First-principles data

At the RPBE ΔSCF on r2SCAN+rVV10 geometries level, a surface Co atom (bonded to 9 Co, and to I of the adsorbate; 0.1 Å above the adsorbate-free surface's top heavy atom; one of 3 alike) beside reacted EtI (split into C2H5 (on Co) and I (on Co)) on bare Co(0001) (coverage 1.19 per nm²) (remark: its lab check passed, but had no case like this; its calibration, in a metal, may not carry over; other products may be lower; about the mean of a spin-split line) shows a core-level Co 2p3/2 binding energy (from the Fermi level, calibrated to one measured line) of 778.10 eV. At the r2SCAN ΔSCF on r2SCAN+rVV10 geometries level, a Co atom (bonded to 4 C, and to N and Ti of the surface) of intact adsorbed CoCp(CO)2 on TiN(100) (clean surface) (0.86 nm⁻² coverage) (remark: its lab check passed, but had no case like this; partly dissociated, with a bond stretched by over 18%; its calibration, in a metal, may not carry over; less sure for a transition metal in a compound) shows a core-level Co 2p3/2 binding energy (from the Fermi level, calibrated to one measured line) of 779.33 eV.